With hybrid DFT (HSE06), we obtain for InGaAlP3 (Pm) a calculated largest Eg near the Fermi energy of 2.172 eV and a calculated E_gap (HOMO-LUMO) of 2.172 eV.
With r2SCAN+rVV10, we obtain for a neutral Co interstitial in SrCoAsO6 (P312) (27-atom cell) (remark: doubtful) a calculated largest Eg near the Fermi energy of 0.872 eV.
Calculations on Al substituting for B (site 2 of 2) in Ca4LuB3O10 (Cm) (1 in 6) with hybrid DFT (HSE06) yield a calculated largest Eg near the Fermi energy of 5.815 eV and a calculated E_gap (HOMO-LUMO) of 5.815 eV.
With hybrid DFT (HSE06), we obtain for In3GaP3As (No. 38) a calculated largest Eg near the Fermi energy of 1.211 eV and a calculated E_gap (HOMO-LUMO) of 1.211 eV.
Calculations on Te substituting for At in BiSAt (P21/m) (1 in 8) with HSE06+D3(BJ) (remark: doubtful: a hybrid seldom loses a moment, so this one has probably kept a false state from its start) yield a calculated largest Eg near the Fermi energy of 1.635 eV, a calculated E_gap (HOMO-LUMO) of 0.000 eV, a cell spin magnetic moment of 0.008 μB and a largest single-site spin moment (m_max) of 0.031 μB.
With TASK, we obtain for an As atom occupying a S lattice site (site 2 of 2) in Sc3InS6 (No. 146) (16.7% As) a calculated largest Eg near the Fermi energy of 0.496 eV and a calculated E_gap (HOMO-LUMO) of 0.496 eV.
With DFT (r2SCAN), we obtain for Fe substituting for Mn (site 1 of 2) in Cs2Mn3Se4 (Ibam) (1 in 12) (remark: not the ground state) a calculated largest Eg near the Fermi energy of 0.914 eV and a calculated E_gap (HOMO-LUMO) of 0.914 eV.
With hybrid DFT (HSE06), we obtain for a Te atom occupying a S lattice site (2-fold site) in PdGeS2Se (No. 12) (1 in 12) a calculated largest Eg near the Fermi energy of 1.806 eV and a calculated E_gap (HOMO-LUMO) of 1.806 eV.
With HSE06+D3(BJ), we obtain for an Au atom occupying a Pt lattice site (site 3 of 3) in Pt3SnSeS7 (No. 8) (8.33% Au) a calculated largest Eg near the Fermi energy of 0.454 eV, a calculated E_gap (HOMO-LUMO) of 0.454 eV, a cell spin magnetic moment of 1 μB and a largest single-site spin moment (m_max) of 0.226 μB.
With BEEF-vdW, we obtain for beta-silver gallium oxide a calculated largest Eg near the Fermi energy of 0.496 eV and a calculated E_gap (HOMO-LUMO) of 0.496 eV. Experimentally, it has a band gap of 2.18 eV (β, cristobalite structure).
Calculations on a Na atom occupying a Cu lattice site in anti-ReO3 copper nitride (1 in 24) with hybrid DFT (HSE06) yield a calculated largest Eg near the Fermi energy of 0.977 eV and a calculated E_gap (HOMO-LUMO) of 0.977 eV. In experiments on undoped Cu3N (anti-ReO3, Pm-3m), the optical gap is 1.92 eV (UV-vis absorption).
With hybrid DFT (HSE06), we obtain for PbSn2S2Se (No. 4) a calculated largest Eg near the Fermi energy of 0.544 eV and a calculated E_gap (HOMO-LUMO) of 0.544 eV.
With PBE0, we obtain for a W atom occupying a Ta lattice site (site 2 of 2) in LaLuTa2O8 (No. 3) (1 in 4) a calculated largest Eg near the Fermi energy of 2.909 eV, a calculated E_gap (HOMO-LUMO) of 2.757 eV, a cell spin magnetic moment of 1 μB and a largest single-site spin moment (m_max) of 0.726 μB.
With AK13, we obtain for a Tl atom occupying a Cs lattice site in Cs2SrF4 (No. 139) (1 in 10) a calculated largest Eg near the Fermi energy of 7.217 eV and a calculated E_gap (HOMO-LUMO) of 7.217 eV.
With CAM-B3LYP, we obtain for Y3O4Br (Cmcm) a calculated largest Eg near the Fermi energy of 8.908 eV and a calculated E_gap (HOMO-LUMO) of 8.908 eV.
With hybrid DFT (HSE06), we obtain for a B atom occupying a Zn lattice site in Sr2Zn2Sb2O (No. 194) (1 in 12) (remark: doubtful) a calculated largest Eg near the Fermi energy of 0.664 eV.